CrN2Zn in Pna21 (at 300 K) was studied in DFT-r2SCAN, where its size of cubic forces relative to harmonic forces in per cent for classical thermal motion equals 18, its four-phonon percentage of the total scattering rate of heat-carrying phonons equals 6 and its wave-like tunneling share of κL in percent equals 1.